Compound; Case; Functional; Remark; Result
WSi2 (tungsten silicide); crystal surface cut parallel to the (1 1 -1) plane, C11b structure, unreconstructed, vicinal to (110), second lowest-energy edge termination in PBEsol at midway chemical potentials, whose least coordinated atom is Si with 5 neighbours, stoichiometric; LDA on rescaled PBEsol geometries; not checked against measurements; WF 4.79 eV
PSG with a cation fraction P/(P + Si) of 1/9 (model Si32P4O74); reaction Si-O + H2 → Si-H + H-O of one molecule with one Si-O bond, at one 1.63 Å bond picked for a low product, with the attacked Si bonded to 4 O, and the leaving O to 2 Si at an angle of 156° to the bond, in the product; r2SCAN+rVV10; the glass is a bond-switching model; "net Bader charge of the silicon atom under attack 3.13 e; Bader effective charge of the departing O atom -1.48 e; partial charge (Bader) on the attacking H of the molecule -0.67 e; Bader charge of the transferred hydrogen 0.67 e"
a free-standing (112) film of 6 cation layers cut from anatase (I41/amd) TiO2; with 3 H2O taken up on each face per 29 Å² cell; one-shot HSE06 on r2SCAN+rVV10 orbitals and geometries; "not checked against measurements; some molecules are loosely bound and turn easily; sensitive to the arrangement of H; one-shot gaps come out too wide in this compound; the k-mesh can miss a band edge"; "depth of the conduction band minimum below the vacuum level, averaged over both faces 3.55 eV; calculated band-gap energy (counting any surface states) 4.22 eV"
AlN(10-10), with one OH on each top Al and one H on each top N, after adsorbing 6.5 HF per nm²; reaction HF(g) → HF(surface, split or whole), periodic surface cell, 0.93 nm² in area; RPBE//r2SCAN+rVV10; "not checked against measurements; a rebuilt layer, which a real surface needn't reach; the starting surface has a lower form"; "coverage-averaged reaction energy, 0 → this coverage -1.76 eV; mean reaction energy between 4.3 nm⁻² and this coverage -1.49 eV"